Calculations on nitrogen interstitial in the subsurface region of ScSi(010) (Sc-terminated) (axes c < a < b, the most weakly bound atom of an adsorbed layer of 10.3 N atoms/nm² (6 per cell), with the others left on the surface, most stable site up to 2.15 Å deep) with RPBE on rescaled rev-vdW-DF2 geometries (remark: the same calculation in rev-vdW-DF2 missed its lab check on pure metals) yield an energy relative to the adsorbed state N* of 0.28 eV. Calculations on Mg at the Σ13 (431)[-111] symmetric tilt grain boundary in fcc Cu (substituting for Cu, 3.07 solute atoms per nm²) with LAK + Landauer transport (remark: the same calculation in r2SCAN missed its lab check on pure metals' clean boundaries; may not be converged) yield a solute-induced increase in specific grain boundary resistance of -0.001 fΩ m², a RA of 0.146 fΩ m², an average electron reflection coefficient of 14.4 % and a ballistic Landauer conductance per unit area of 0.9881 ×10¹⁵ S/m².